{"compound": "europous oxide", "space_group": "Fm-3m", "system": "under uniaxial strain of +1% in the [111] direction", "method": "LDA", "remark": "doubtful", "N(E) within ~0.2 eV of EF [states/eV per atom]": 0.753, "spin polarization P close to the Fermi level [%]": 82.19}
{"compound": "ZrSi5C6", "space_group": "P3m1", "method": "GGA-PBE", "crystal density [g/cm^3]": 3.683, "⟨dNN⟩ [Å]": 1.923, "a-axis lattice constant [Å]": 3.159, "c-axis length [Å]": 15.85, "Zr-site bond length averaged over the 4 nearest neighbours [Å]": 2.133}